DFT results

Formula, Space group, Case, Theory, Remark, Result
amorphous InGaZnO_x (In/Ga/Zn molar ratio 1/3/6), -, "O atom (bonded to 1 In, 1 Ga and 1 Zn; 2.72 Å from the defect) at interstitial H (charge -1; as H on metal; nearest metals Ga at 1.6 Å, Zn at 2.0 Å, Zn at 2.1 Å, Zn at 3.2 Å and Zn at 3.3 Å)", HSE06 on r²SCAN geometries, such values missed their lab check; a learned potential made the glass; usually not the lowest form at this charge, ¹⁷O quadrupole coupling constant (C_Q) 4.16 MHz
the aqueous cleavage of the Si-Ge bond of SiH3-GeH3 (a cluster model of SiGe) by HF2⁻, -, "3 further explicit waters, etchant at 1 mol/L, associative path", LC-ωPBE-D3(BJ)/SMD//B3LYP-D4, this method missed its lab check, "G_rel of the reactant complex (RC) at 25 °C, with the infinitely separated reactants set to zero 29.6 kJ/mol; relative Gibbs energy of TS1 (Si-F formation, 25 °C, separated reactants taken as zero) 66.9 kJ/mol; Gibbs energy change from the separated reactants to the first intermediate (adduct) at 25 °C 62.4 kJ/mol; Gibbs free energy change at 25 °C from the separated reactants to the second intermediate, with the bond broken and a new group bonded to the central atom 90.1 kJ/mol; Gibbs energy ΔG of transition state 3 (involving 2 hydrogen transfers) at 25 °C referenced to the reactants at infinite separation 93.9 kJ/mol; relative Gibbs energy of the post-reaction complex (25 °C, separated reactants as zero) -50.6 kJ/mol"
(111) surface of iridium with 25% of its fcc hollows occupied by oxygen in a 2×2 superstructure, -, "Si atom (in SiH2; bonded to 2 H, and to O and Ir of the surface) of reacted SiH4 (split into SiH2 (on Ir and O) and 2 × H (on Ir)), at a coverage of 0.98/nm²", r²SCAN on r²SCAN+rVV10 geometries, other products may be lower, "ground-state partial charge on Si from Bader analysis 2.62 e; Bader atomic charge q(Si) in the core-hole final state, hole charge counted 1.74 e; Bader electrons gained by the adsorbate upon core-hole creation (overestimates the charge transfer) 1.20"
monoclinic HfO2, No. 14, "B substitutional on Hf, most stable geometry for each charge state", hybrid DFT (HSE06), the supercell may bias an open shell's anisotropy; not checked against measurements, "Fermi level above E_V at which the stable charge state changes between 0 and -1, for a hydrostatic volume change of -1.5% 0.862 eV; Fermi level above E_V at which the stable charge state changes between 0 and -1, for a hydrostatic volume change of +1.5% 0.861 eV; ε(0/-1) − E_VBM at -2% biaxial (001) strain 0.952 eV; ε(0/-1) − E_VBM at +2% biaxial (001) strain 0.809 eV; ε(0/-1) − E_VBM under [100] uniaxial stress at -1% strain 0.920 eV; ε(0/-1) − E_VBM under [100] uniaxial stress at +1% strain 0.785 eV"
"pyridine adsorbed on Si(100)-(2×1), with one OH and one H on each dimer, and every OH on the same side of the row", -, "molecular adsorption, coverage 0.85 nm⁻²", r²SCAN+rVV10, -, deformation energy of the surface 0.19 eV; ΔE_def of the adsorbate 0.01 eV; adsorbate-surface interaction energy E_int at the adsorbed geometry -0.90 eV; nonlocal correlation contribution to the adsorption energy (dispersion) -0.24 eV
gas-phase electron-impact dissociative ionization IrCl3Br + e⁻ → Br⁺ + IrCl3 + 2e⁻, -, -, PBE0-D3(BJ)//ωB97X-D3(BJ), "not checked against measurements; includes a large, rough spin-orbit shift; a ground state's spin is unsure", thermodynamic energy threshold E_thr at 0 K 13.63 eV
zinc-blende Si0.5Ge0.5, -, "Si vacancy, an ordered alloy, charge +1, spin 1/2, about C3v symmetry, nucleus: Si with 4 Ge at 2.40 to 2.43 Å, 5.95 Å from the atom with the most spin, mean of 3 alike", hybrid DFT (HSE06), sensitive to the k-mesh; the isotropic part lacks core polarization, ²⁹Si principal hyperfine coupling constant (smallest in magnitude) -7.36 MHz; middle principal silicon-29 HFC value by magnitude -7.72 MHz; ²⁹Si HF tensor principal value A_ii (largest in magnitude) -16.9 MHz
SiHCl3/TaSi2(10-12) (Si-terminated), -, -, optB88-vdW//rev-vdW-DF2, "the same calculation in rev-vdW-DF2 missed its lab check; some starts fell apart, so it may be short-lived", "adsorption energy, with more negative values meaning stronger binding -0.51 eV; formation energy taking HCl(g), SiH4(g) and H2(g) as reference states -3.01 eV"
gaseous AlFCl2⁻, -, "doublet, anion of: dichlorofluoroaluminium", ωB97X-D3(BJ), -, "ω_1 (harmonic, 6 modes in ascending order) 130 cm⁻¹; ω_2 (harmonic, 6 modes in ascending order) 174 cm⁻¹; ω_3 (harmonic, 6 modes in ascending order) 232 cm⁻¹; ω_4 (harmonic, 6 modes in ascending order) 400 cm⁻¹; ω_5 (harmonic, 6 modes in ascending order) 447 cm⁻¹; ω_6 (harmonic, 6 modes in ascending order) 728 cm⁻¹"
layered hexagonal AlN (layers constrained to be planar) with 16.7% of the cations replaced by In atoms that fill adjacent basal planes one after another, -, "Al40In8N48 supercell, cell shape and volume relaxed to zero stress", DFT (r2SCAN), the same calculation in HSE06 missed its lab check, calculated electronic band gap (counting any defect levels) 2.89 eV
amorphous Ga-Zn oxide (Ga:Zn = 1:5), -, "O atom (neighbours Ga at 1.81 Å (which has 4 O), Zn at 1.90 Å (4 O), Zn at 1.95 Å (3 O); 2.83 Å from the defect) at an O vacancy (charge +1; the missing O was bonded to 1 Ga and 3 Zn; nearest metals Zn at 1.4 Å, Zn at 2.1 Å, Zn at 2.2 Å, Ga at 2.3 Å and Zn at 3.4 Å)", LAK on r²SCAN geometries, not checked against measurements; a learned potential made the glass; this form is never the stable one in HSE06, ¹⁷O isotropic hyperfine coupling constant -38.9 MHz; oxygen-17 principal hyperfine parameter A of smallest magnitude -30.8 MHz; ¹⁷O hyperfine tensor eigenvalue of second-largest magnitude -30.9 MHz; principal value of A(¹⁷O) with the largest magnitude -55.1 MHz
hexagonal GaN, -, "Si substitutional on Ga paired with a Cd substitutional on Ga, net spin moment: 1 μB for charge +1, 0 μB for charge 0", DD-r²SCAN, "from an extrapolated curve; such barriers missed their lab check, and real ones can be far lower", "hole capture barrier E_b (classical, CCD, initial charge state q = 0) 0.00 eV; Marcus barrier height for hole trapping at the defect with charge 0 0.01 eV"